We ran HSE06 hybrid DFT on a (10-10) slab of Pb$_{3}$SnS$_{4}$ [R-3m] (4.8 Å thick layer) and found that its surface energy is 0.21 J/m². We ran DFT-LDA on a (101) slab of PdS (palladium(II) sulfide) [P4$_{2}$/mmc] (12.1 Å thick layer) and found that its electron affinity is 5.70 eV. When C15b MgLaNi$_{4}$ is calculated with r2SCAN meta-GGA, the density of states within about 0.4 eV of the Fermi level is 0.818 states/eV per atom. We ran DFT (PBEsol) on SrAlO$_{3}$ [Pm-3m] and found that its volume is 10.9 Å³ per atom. We ran r2SCAN meta-GGA on a (10-10) slab of Ti$_{2}$ZnN [P6$_{3}$/mmc] (5.2 Å thick layer) and found that its mean distance to the nearest neighbour is 2.131 Å, its distance between the film's outermost nuclei is 5.329 Å and its shortest distance between two atoms is 2.006 Å. We ran r2SCAN meta-GGA on a neutral Zr vacancy (site 4 of 4) in Zr4VC2N3 [Imm2] (30-atom cell) and found that its mean outward shift of the defect site's first shell of neighbours is 0.156 Å and its largest shift of a host atom is 0.212 Å. When the neutral indium vacancy (8-fold site) in Au$_{4}$In$_{2}$Sb [P2$_{1}$/m] (supercell of 28 atoms) is calculated with HSE06 hybrid DFT, the density of states within about 0.4 eV of the Fermi level is 0.335 states/eV per atom. We ran DFT (PBEsol) on MgAg$_{2}$TiS$_{4}$ [I-4] and found that its volume is 22.0 Å³ per atom. We ran optB86b-vdW on Sc3Ir3Ge2Si [P31m] and found that its density of states within about 0.4 eV of the Fermi level is 0.345 states/eV per atom. When hafnium replacing niobium (8-fold site) in Mn5Si3-type pentaniobium trisilicide (doped with 5% hafnium) is calculated with r2SCAN meta-GGA, the lattice constant a is 7.566 Å, the lattice constant c is 5.271 Å, the mean distance from the doped site to its 8 nearest neighbours is 2.691 Å and the change in volume per atom is 0.615 %. We ran MS-B86bl on Si substituting for Ga (site 1 of 3) in Ga3AlN3P [Pm] (1 in 12) and found that its calculated gap between filled and empty levels is 0.000 eV. We ran r2SCAN meta-GGA on Y6PbGeC2 [Fm-3m] and found that its density is 6.057 g/cm³, its mean distance to the nearest neighbour is 2.631 Å, its lattice constant a is 9.720 Å, its mean distance from Ge to its 12 nearest neighbours is 3.436 Å and its mean distance from Pb to its 12 nearest neighbours is 3.436 Å. We ran r2SCAN meta-GGA on CoNiAl$_{6}$ [P-6m2] and found that its density of states within about 0.4 eV of the Fermi level is 0.303 states/eV per atom. When a (110) slab of SrSiAs$_{2}$ [I-42d] (10.1 Å thick layer) is calculated with r2SCAN meta-GGA, the ionization energy is 4.39 eV. When a (11-20) slab of InBiTe$_{2}$ [R-3m] (9.0 Å thick layer) is calculated with vdW-DF-cx (remark: doubtful: it includes the strain energy of another functional's geometry), the surface energy is 0.45 J/m². When the neutral zirconium vacancy (6-fold site) in Zr$_{5}$GaSn$_{2}$ [C2/c] (supercell of 32 atoms) is calculated with r2SCAN meta-GGA, the density of states within about 0.4 eV of the Fermi level is 0.955 states/eV per atom.